| Crystal | Theory | Remark | Barrier height from the adsorbed reactant to the transition state [eV] |
|---|---|---|---|
| the reaction RuI2* → RuI* + I* on Ru(0001) | optB88-vdW//rev-vdW-DF2 | the same calculation in rev-vdW-DF2 missed its lab check | 0.06 |
| cyclo[CH(O)CHCHCHCHCH](ad) → C$_6$H$_6$(ad) + O(ad) on molybdenum (110) | r2SCAN+rVV10//rev-vdW-DF2 | the same calculation in rev-vdW-DF2 missed its lab check | 0.19 |